Computed values

- Zn0.25Mg0.75GeO3 (space group R-3), random solid solution: r2SCAN volume 9.7 Å³ per atom